First-principles data

We ran r2SCAN+rVV10 on an initially bare α-MoO₃(010) slab carrying 5.4 adsorbed HF per nm² (in-plane supercell area: 1.29 nm2) (remark: a rebuilt layer, which a real surface needn't reach; from a provisional projection; the slab may be too thin) and found that its initial mean ICOHP of intact O–Mo backbonds, surface O later bonded to 1 added H is -7.19 eV and its mean ICOHP per intact O–Mo back bond in the modified surface, surface O carrying 1 added H is -6.03 eV. We ran r2SCAN ΔSCF on r2SCAN+rVV10 geometries on an N atom (bonded to 2 C and Hf, and to Mo of the surface; one of 3 alike) of intact adsorbed Hf(NMe2)4 on bare Mo(110) (coverage 0.89 per nm²) (remark: its lab check passed, but had no case like this) and found that its binding energy Eb of the nitrogen 1s level with respect to the Fermi energy after calibration to one experimental line is 398.73 eV.